Computed values

At the DFT (LDA) level, ordered CoPdSi$_{0.5}$Ge$_{0.5}$ in #156 ([0001] axis strained by -2.25%, remaining dimensions unchanged) shows a density of states within about 0.2 eV of the Fermi level of 0.652 states/eV per atom.

At the DFT (PBEsol) level, ordered Zr$_{0.2}$Ti$_{0.8}$N in #87 (biaxial ε$_∥$ = -1%, (001) plane) shows a density of states within about 0.2 eV of the Fermi level of 0.394 states/eV per atom, an energy relative to the unstrained cell of 4.491 meV/atom and a mean in-plane stress, positive in tension of -7.393 GPa.

According to rev-vdW-DF2, PtReS4 in P2/m (at 2 GPa) has a density of states within about 0.2 eV of the Fermi level of 0.537 states/eV per atom.

According to DFT (r2SCAN), Mn5NiSnGe in Amm2 (-0.5% uniaxial strain along [001]) has a density of states within about 0.2 eV of the Fermi level of 0.721 states/eV per atom, a spin polarisation near the Fermi level of -33.98 % and a largest spin moment on one atom of 3.253 μB.